Simulation summary

Formula, Symmetry, Functional, Adsorption energy of CH3 by HSE06+D4 [eV]
PdScZn (130) surface, Cmcm, the study of adsorption in HSE06+D4 (starting from r2SCAN's structures), 0.06